Calculated properties

According to SCAN+rVV10, trigonal RbLiTiF6 (P312, trigonal) has a mean atomic volume of 15.4 Å3/atom.

According to r2SCAN, LiAlSe2 (R-3m) has a mean atomic volume of 18.7 Å3/atom.

According to LDA, monoclinic MgCd2HgSSe3 (Pm, monoclinic) has a mean atomic volume of 25.8 Å3/atom.

According to PBEsol, hexagonal La2Ni2GeSi (P-6m2, hexagonal) has a mean atomic volume of 20.2 Å3/atom.